Calculated properties

## Zr2Co2Sn [Cmmm], (100) surface, 3.9 Å film
rev-vdW-DF2 results
density of electronic states g(E) within roughly 0.2 eV on either side of the Fermi level: 1.045 states/eV per atom

## ZrSeTe [P63mc], 2D form, 5-layer-thick film
rVV10 results
density of electronic states g(E) within roughly 0.2 eV on either side of the Fermi level: 0.258 states/eV per atom

## SrZnIn2Sn [I4mm]
r²SCAN+D3(BJ) results
density of electronic states g(E) within roughly 0.2 eV on either side of the Fermi level: 0.221 states/eV per atom

## RuIr [P-6m2]
r²SCAN+SOC results
density of electronic states g(E) within roughly 0.2 eV on either side of the Fermi level: 0.870 states/eV per atom

## MgYNi2Si2(10-10) slab [P-3m1], 17.4-Å-thick slab
r²SCAN+rVV10 results
density of electronic states g(E) within roughly 0.2 eV on either side of the Fermi level: 0.529 states/eV per atom

## NbPt8(001) slab [I4/mmm], 3.9-Å-thick slab
HSE06 results
density of electronic states g(E) within roughly 0.2 eV on either side of the Fermi level: 0.570 states/eV per atom

## NbPdSi(110) slab [Pnma], 8.1-Å-thick slab
r²SCAN+rVV10 results
density of electronic states g(E) within roughly 0.2 eV on either side of the Fermi level: 0.625 states/eV per atom

## GdFe2B2(100) slab [I4/mmm], 7.2-Å-thick slab
HISS results
density of electronic states g(E) within roughly 0.2 eV on either side of the Fermi level: 0.139 states/eV per atom
spin polarisation in the vicinity of the Fermi level: 99.98 %
largest local magnetic moment (spin contribution): 6.965 μB

## PtCu(001) slab [I41/amd], 20.9-Å-thick slab
r2SCAN results
density of electronic states g(E) within roughly 0.2 eV on either side of the Fermi level: 0.926 states/eV per atom

## NiPt(11-20) slab [P3m1], 5.3-Å-thick slab
HSE06 results
density of electronic states g(E) within roughly 0.2 eV on either side of the Fermi level: 0.231 states/eV per atom
spin polarisation in the vicinity of the Fermi level: -2.28 %
largest local magnetic moment (spin contribution): 1.470 μB

## ZrWCoSi2 [I-4m2]
BLYP results
density of electronic states g(E) within roughly 0.2 eV on either side of the Fermi level: 0.867 states/eV per atom
spin polarisation in the vicinity of the Fermi level: -31.48 %
largest local magnetic moment (spin contribution): 0.826 μB

## ZrTiCoPd, (110)-oriented film, ≈8-Å-thick layer with the outermost Co substituted by Ir, indices in the ordered crystal's lattice basis
LDA results
density of electronic states g(E) within roughly 0.2 eV on either side of the Fermi level: 0.861 states/eV per atom

## Fe5CoNi4(110) slab [P4/mmm], 3.5-Å-thick slab
HSE06 results
density of electronic states g(E) within roughly 0.2 eV on either side of the Fermi level: 0.253 states/eV per atom
spin polarisation in the vicinity of the Fermi level: 17.20 %
largest local magnetic moment (spin contribution): 3.391 μB

## Au7Ag2In2(110) slab [C2/m], 18.6-Å-thick slab
HSE06 results
density of electronic states g(E) within roughly 0.2 eV on either side of the Fermi level: 0.248 states/eV per atom

## Hf2NbCN2 [I4mm]
r²SCAN+SOC results
density of electronic states g(E) within roughly 0.2 eV on either side of the Fermi level: 0.291 states/eV per atom

## CrPt5, (010)-oriented film, roughly 12 Å in thickness, outermost Pt sites occupied by Au
mBEEF results
density of electronic states g(E) within roughly 0.2 eV on either side of the Fermi level: 0.790 states/eV per atom
spin polarisation in the vicinity of the Fermi level: 52.69 %
largest local magnetic moment (spin contribution): 3.447 μB

## LaZnSi(110) slab [I41md], 7.5-Å-thick slab
AM05 results
density of electronic states g(E) within roughly 0.2 eV on either side of the Fermi level: 0.614 states/eV per atom

## Ba2As(100) slab [I4/mmm], 12.3-Å-thick slab
HSEsol results
density of electronic states g(E) within roughly 0.2 eV on either side of the Fermi level: 0.599 states/eV per atom

## rock-salt ZrN(001) slab, 9.1-Å-thick slab
optB86b-vdW results
density of electronic states g(E) within roughly 0.2 eV on either side of the Fermi level: 0.473 states/eV per atom

## Ni2AuGa(001) slab [Pmma], 12.3-Å-thick slab
HSE06 results
density of electronic states g(E) within roughly 0.2 eV on either side of the Fermi level: 0.359 states/eV per atom

## RhNiCu2(100) slab [I-4m2], 3.6-Å-thick slab
LDA results
density of electronic states g(E) within roughly 0.2 eV on either side of the Fermi level: 1.459 states/eV per atom
spin polarisation in the vicinity of the Fermi level: -12.49 %
largest local magnetic moment (spin contribution): 0.190 μB

## Pd6NiAl2, (001) film, about 12 Å thick ({110} on the underlying tetragonal axes)
HSE06 results
density of electronic states g(E) within roughly 0.2 eV on either side of the Fermi level: 0.326 states/eV per atom

## MgHf2S4 [C2/m], (110) surface, 10.2 Å film
r2SCAN results
density of electronic states g(E) within roughly 0.2 eV on either side of the Fermi level: 0.326 states/eV per atom

## MgSc3In2, (110) film, about 8 Å thick, with Ga for the outermost In
r2SCAN results
density of electronic states g(E) within roughly 0.2 eV on either side of the Fermi level: 1.128 states/eV per atom

## PdAg4Sn [C2/m], (010) surface, 6.4 Å film
optB88-vdW results
density of electronic states g(E) within roughly 0.2 eV on either side of the Fermi level: 0.354 states/eV per atom

## Pt2Se3Te [Pm], sheet, 3 layers
LDA results
density of electronic states g(E) within roughly 0.2 eV on either side of the Fermi level: 0.228 states/eV per atom

## hexagonal Ni3Sn
PBEsol results
density of electronic states g(E) within roughly 0.2 eV on either side of the Fermi level: 0.590 states/eV per atom

## ThFe2Ge2 [I4/mmm]
r2SCAN results
density of electronic states g(E) within roughly 0.2 eV on either side of the Fermi level: 0.622 states/eV per atom

## Y2ScAu [Imm2], (010) surface, 12.7 Å film
MS-B86bl results
density of electronic states g(E) within roughly 0.2 eV on either side of the Fermi level: 1.374 states/eV per atom

## Rh7In3 [C2/m], (100) surface, 13.7 Å film
r²SCAN+D3(BJ)+SOC results
density of electronic states g(E) within roughly 0.2 eV on either side of the Fermi level: 1.150 states/eV per atom

## MnCo2Ga3 [P4/mmm]
LDA results
density of electronic states g(E) within roughly 0.2 eV on either side of the Fermi level: 0.443 states/eV per atom
spin polarisation in the vicinity of the Fermi level: -8.46 %
largest local magnetic moment (spin contribution): 2.586 μB

## Zr3Fe2Cu [P4/mmm], (101) surface, 8.9 Å film
r²SCAN+rVV10 results
density of electronic states g(E) within roughly 0.2 eV on either side of the Fermi level: 0.733 states/eV per atom